First-principles data

AFQMC run on RbKCdO₂ (No. 107) finished: cohesive energy Ec = 2.858 eV atom⁻¹